Computed values

r²SCAN run on Mn₅AsTe₄ (R3̄m) finished: crystal density = 6.23 g/cm^3, E_coh = 3.29 eV atom⁻¹, density of states at the Fermi energy = 0.27 per eV per atom
r²SCAN+rVV10 run on K₃Tl₇Cl₁₀ (Cm) finished: magnetic moment = 0.00 Bohr magnetons per atom
r²SCAN run on LuZr₄Tl₃ (I4/mcm) finished: ΔHf = -0.17 eV atom⁻¹
r²SCAN run on La₃Mg₂SbO₉ (P1) finished: magnetic moment = 0.00 Bohr magnetons per atom